| crystal | system | functional | remark | result |
|---|---|---|---|---|
| aqueous-phase rupture of the Ga–O linkage in Ga(OH)2(H2O)-OGa(OH)2(H2O), a cluster mimicking Ga2O3, by a pair of HF molecules | with 3 extra waters treated explicitly, 1 mol L⁻¹ preassembled etchant, metal first coordinates the incoming group | ωB97M-V/C-PCM//B3LYP-D4 | this method missed its lab check; includes the metal's uptake of water; the metal may hold too few waters; forms with a further bridge, which can be much lower, were left out | ΔG(separated reactants → reactant complex) at 25 °C -19.8 kJ mol⁻¹; Gibbs energy of activation Δ‡G for TS1 measured from the isolated reactants (formation of the Ga-F bond, 25 °C) -1.7 kJ mol⁻¹; Gibbs free energy of the first intermediate (bond intact, new non-water ligand on the metal) relative to the separated reactants at 25 °C -39.0 kJ mol⁻¹; ΔG of TS2 vs. separated reactants (Ga–F formation, 25 °C) -20.7 kJ mol⁻¹; ΔG of the second intermediate vs. separated reactants (bond intact, new ligand other than H2O on the metal, 25 °C) -88.6 kJ mol⁻¹; Gibbs free energy of TS3 (Ga-O bond cleavage) relative to the separated reactants at 25 °C -34.1 kJ mol⁻¹ |
| the aqueous cleavage of the Si-C bond of Si(OH)2F-CH2SiH3 (a cluster model of SiC or SiCO) by HF2⁻ | 3 further explicit waters, etchant at 1 mol/L, associative path | LC-ωPBE-D3(BJ)/SMD//B3LYP-D4 | this method missed its lab check | ΔG(separated reactants → reactant complex) at 25 °C 14.6 kJ mol⁻¹; first transition-state free energy with respect to infinitely separated reactants (silicon–fluorine bond formation and hydrogen transfer, 25 °C) 71.5 kJ mol⁻¹; ΔG(separated reactants → intermediate adduct) at 25 °C 28.6 kJ mol⁻¹; G_rel(TS2) at 25 °C (Si–C bond rupture and H transfer, separated reactants = 0) 143.1 kJ mol⁻¹; ΔGPC relative to isolated reactants (T = 25 °C) -82.0 kJ mol⁻¹ |